DFT results

LaRh6Si4 (P-6m2, No. 187), Ga_{Si} center (8-fold site), 1 in 12 by HSE -> density of states within about 0.4 eV of the Fermi level 0.267 states/eV per atom
AuAg3 (C2/m, No. 12) by GGA-PBEsol -> density of states within about 0.4 eV of the Fermi level 0.262 states/eV per atom
PdNiGe2 (P2_1/m, No. 11) by HSE -> density of states within about 0.4 eV of the Fermi level 0.251 states/eV per atom
Zr3AlN (Cmcm) by DFT-LDA -> density of states within about 0.4 eV of the Fermi level 0.635 states/eV per atom